1. RbLi2SbI6 (No. 148): r2SCAN+rVV10 valence-band separation E<sub>v1</sub> − E<sub>v2</sub> 0.34 eV
2. LaSF (P-6m2): r2SCAN valence-band separation E<sub>v1</sub> − E<sub>v2</sub> 0.00 eV
3. IrBr3 (P-31m): r2SCAN+rVV10 valence-band separation E<sub>v1</sub> − E<sub>v2</sub> 0.11 eV
4. Lu2CdSe4 (Fd-3m): r2SCAN+rVV10 valence-band separation E<sub>v1</sub> − E<sub>v2</sub> 0.00 eV
5. Nd3UO6Cl3 (P63/m): r2SCAN valence-band separation E<sub>v1</sub> − E<sub>v2</sub> 0.30 eV
6. Sr<sub>5</sub>Si<sub>2</sub>As<sub>6</sub> (#55): r2SCAN+rVV10 valence-band separation E<sub>v1</sub> − E<sub>v2</sub> 0.00 eV
7. NaRaPO<sub>4</sub> (#156): r2SCAN valence-band separation E<sub>v1</sub> − E<sub>v2</sub> 0.17 eV
8. RbNa<sub>2</sub>SbS<sub>4</sub> (#121): r2SCAN+rVV10 valence-band separation E<sub>v1</sub> − E<sub>v2</sub> 0.00 eV
9. KYCdBr<sub>6</sub> (#163): r2SCAN+rVV10 valence-band separation E<sub>v1</sub> − E<sub>v2</sub> 0.00 eV
10. CsNdNb2O7 (Pmc21): r2SCAN valence-band separation E<sub>v1</sub> − E<sub>v2</sub> 0.00 eV
11. MgGa2F6 (C2/c): r2SCAN valence-band separation E<sub>v1</sub> − E<sub>v2</sub> 0.81 eV
12. SbCl<sub>4</sub>F (#82): r2SCAN+rVV10 valence-band separation E<sub>v1</sub> − E<sub>v2</sub> 0.00 eV
13. Ca<sub>2</sub>Al(SO<sub>4</sub>)<sub>2</sub>ClF<sub>2</sub>·4H<sub>2</sub>O (#87): r2SCAN valence-band separation E<sub>v1</sub> − E<sub>v2</sub> 0.00 eV
14. BaMgHF<sub>3</sub> (#63): r2SCAN valence-band separation E<sub>v1</sub> − E<sub>v2</sub> 1.21 eV
15. Ba<sub>3</sub>ZrTi<sub>2</sub>O<sub>9</sub> (#164): r2SCAN valence-band separation E<sub>v1</sub> − E<sub>v2</sub> 0.00 eV
16. Be(NO3)2·4H2O (I-42d): r2SCAN+rVV10 valence-band separation E<sub>v1</sub> − E<sub>v2</sub> 0.00 eV
17. NaMgHgF<sub>5</sub> (#15): r2SCAN valence-band separation E<sub>v1</sub> − E<sub>v2</sub> 0.00 eV
18. CdInPS (#160): r2SCAN+rVV10 valence-band separation E<sub>v1</sub> − E<sub>v2</sub> 0.00 eV
19. C<sub>13</sub>H<sub>8</sub>N<sub>2</sub>OTe (#5): r2SCAN+rVV10 valence-band separation E<sub>v1</sub> − E<sub>v2</sub> 0.03 eV
20. YAsO<sub>3</sub> (#160): r2SCAN valence-band separation E<sub>v1</sub> − E<sub>v2</sub> 0.23 eV
21. Cu2CdSnSe2S2 (Fmm2): r2SCAN valence-band separation E<sub>v1</sub> − E<sub>v2</sub> 0.00 eV
22. As2Te2S (R-3m): r2SCAN+rVV10 valence-band separation E<sub>v1</sub> − E<sub>v2</sub> 0.50 eV
23. La(SH)<sub>2</sub>Br (#11): r2SCAN valence-band separation E<sub>v1</sub> − E<sub>v2</sub> 0.26 eV
24. Mg4SnSi (R-3m): r2SCAN valence-band separation E<sub>v1</sub> − E<sub>v2</sub> 0.00 eV
25. BaSrZrSnO<sub>6</sub> (#216): r2SCAN valence-band separation E<sub>v1</sub> − E<sub>v2</sub> 0.00 eV
26. BaBe<sub>8</sub>As<sub>6</sub> (#148): r2SCAN valence-band separation E<sub>v1</sub> − E<sub>v2</sub> 0.00 eV
27. TiMnCoGe (F-43m): r2SCAN valence-band separation E<sub>v1</sub> − E<sub>v2</sub> 0.00 eV
28. Li8CeS6 (R-3): r2SCAN valence-band separation E<sub>v1</sub> − E<sub>v2</sub> 0.00 eV
29. LiBaH<sub>3</sub> (#221): r2SCAN valence-band separation E<sub>v1</sub> − E<sub>v2</sub> 1.86 eV
30. Tl<sub>5</sub>SbS<sub>4</sub>Cl<sub>2</sub> (#38): r2SCAN+rVV10 valence-band separation E<sub>v1</sub> − E<sub>v2</sub> 0.32 eV
31. Hg<sub>7</sub>O<sub>3</sub>Cl<sub>2</sub> (#57): r2SCAN valence-band separation E<sub>v1</sub> − E<sub>v2</sub> 0.00 eV
32. RbTlAu<sub>2</sub>S<sub>2</sub> (#38): r2SCAN+rVV10 valence-band separation E<sub>v1</sub> − E<sub>v2</sub> 0.91 eV